Simulation summary

hexagonal In3VNi2Se6 (space group P-62m, hexagonal) by MACE-MPA-0 (machine-learned potential) => formation energy -0.26 eV/atom
LiNiTe2 (space group R-3m) by PBEsol => density of states within about 0.2 eV of the Fermi level 0.698 states/eV per atom, mean Fermi velocity 4.596 10⁵ m/s, shear modulus (Hill average) 18.23 GPa, Young's modulus (Hill average) 48.06 GPa, elastic constant C11 76.12 GPa, elastic constant C12 26.84 GPa
Cu2La2Sb2N (space group I4/mmm) by HSE06 => bulk modulus 52 GPa
trigonal Mn2Fe7 (space group P-31m, trigonal) by PBEsol (remark: not the ground state; doubtful: the cells may be in different spin or electronic states, so their differences needn't come from the stated change) => lowest optical phonon at the zone centre (negative if imaginary) 158.7 cm⁻¹
tetragonal Cu2IrGa (space group P4/mmm, tetragonal) by PBEsol => elastic Debye temperature 362.7 K
tetragonal Hf2TaNi (space group P4/mmm, tetragonal) by optPBE-vdW => density of states within about 0.2 eV of the Fermi level 0.811 states/eV per atom, mean Fermi velocity 3.460 10⁵ m/s
tetragonal Y3ZnCu2 (space group P4/mmm, tetragonal) by PET-MAD-S 1.6 (machine-learned potential) => formation energy -0.29 eV/atom
tetragonal AlB4N5 (space group I-4m2, tetragonal), at 5 GPa by HSE06 => computed band gap 4.65 eV
hexagonal CsLaS2 (space group P63/mmc, hexagonal) by HSE06 (remark: doubtful: it includes the strain energy of another functional's geometry) => formation energy -2.06 eV/atom
CaRhSi (space group P4/nmm) by SevenNet-0 (machine-learned potential) => bulk modulus 62 GPa
PbCd4Te2Se3 (space group Cm) by r²SCAN => formation energy -0.61 eV/atom
trigonal LiInTe2 (space group P-3m1, trigonal), under uniaxial strain of +1.5% in the [11-20] direction by PET-OMat-S (machine-learned potential) (remark: without LO-TO splitting) => highest zone-center phonon frequency 217 cm-1
trigonal HfCrSi2C4 (space group P3m1, trigonal) by MS-PBEl => net magnetic moment 0.25 μB/atom
trigonal HfPt2Se5Te (space group P3m1, trigonal) by r2SCAN+D3(BJ) (remark: doubtful: the gap is so narrow that the bands may be crossed or inverted) => computed band gap 0.12 eV
L12-ordered Ni3Co by vdW-DF2 => density of states within about 0.4 eV of the Fermi level 1.368 states/eV per atom, spin polarisation near the Fermi level -75.83 %, largest spin moment on one atom 1.646 μB; vs measured: Ni3Co (Fm-3m): ordered moment 1.9 μB (for Co, neutron diffraction)
tetragonal ZnInAlTe4 (space group I-4, tetragonal) by optB88-vdW (remark: doubtful) => mean electron effective mass 0.14 m_e
tetragonal AuPd (space group I41/amd, tetragonal), fixed PtPd cell by HSE06 => computed band gap 0.00 eV
tetragonal Zr3Sc2Zn (space group P4/mmm, tetragonal) by PBEsol => density of states within about 0.2 eV of the Fermi level 1.131 states/eV per atom
rhombohedral Pb4SnS4Se (space group R-3m, rhombohedral), -2% equibiaxial strain in (0001) by vdW-DF-cx => energy relative to the unstrained cell 5.304 meV/atom, mean in-plane stress, positive in tension -1.627 GPa
diamond cubic Sn, +0.5% equibiaxial strain in (110) by HSE06 => energy relative to the unstrained cell 0.509 meV/atom, mean in-plane stress, positive in tension 0.464 GPa
hexagonal ordered In1.5Al0.5O3 (space group P-6m2, hexagonal) by r²SCAN => volume 12.3 Å³/atom
tetragonal YRh2Sn (space group I4/mmm, tetragonal) by r²SCAN => density of states within about 0.2 eV of the Fermi level 0.370 states/eV per atom, mean Fermi velocity 5.760 10⁵ m/s
trigonal LaMgNi2Ga2 (space group P-3m1, trigonal) by HSE06 (remark: without LO-TO splitting) => highest zone-center phonon frequency 306 cm-1
tetragonal Ir4Pd2In5Ga (space group I4/mmm, tetragonal) by PET-OMAD-S (machine-learned potential) => volume 16.3 Å³/atom